Formula, Symmetry, System, Method, Remark, Result
PtTiNb2S8, P3m1, +1.2% biaxial strain in the (0001) plane, rVV10, -, theoretical VBM–CBM gap 0.0 eV
monoclinic MgMn3SeSTe2, No. 6, cell parameters taken from MgCd3SeSTe2, MACE-MPA-0 (machine-learned potential), -, lowest optical phonon frequency at Γ (imaginary shown as negative) 48.22 cm-1
tetragonal CaRhGeSi2, No. 107, -, r2SCAN meta-GGA, -, phonon-limited in-plane resistivity ρab at 300 K 44.55 μΩ-cm; phonon-induced electrical resistivity in the c direction at 300 K 38.99 μΩ-cm; e-ph coupling constant 0.738; electron mean free path (EMFP) at 300 K 4.442 nm
rhombohedral LiBrF6, No. 166, -, HSE06 hybrid DFT, doubtful: two programs disagree under PBEsol, calculated density 2.385 g cm⁻³; lattice parameter a 9.387 angstrom; mean bond length between the Li site and its 12 nearest neighbours 2.854 angstrom
trigonal AgNiIn3, No. 156, -, r2SCAN meta-GGA, -, ρ(300 K) 10 μΩ-cm
triclinic Na2AsPS4, No. 1, "ε_[001] = +2%, uniaxial", PET-MAD-S 1.6 (machine-learned potential), -, volume 24 Å³ per atom
Pb2TeSe4S2, C2, -, HSE06 hybrid DFT, -, DOS within ~0.2 eV of EF 0.369 states/eV per atom
tetragonal TaW4, No. 139, -, r2SCAN+SOC, -, DOS within ~0.2 eV of EF 0.321 states/eV per atom